According to r2SCAN, CaPdZn3 (space group Cmcm) has a N_3d(EF) of Ca in states/(eV·Ca atom) of 0.50, a N_4d(EF) of Pd in states/(eV·Pd atom) of 0.13 and a N_3d(EF) of Zn in states/(eV·Zn atom) of 0.007.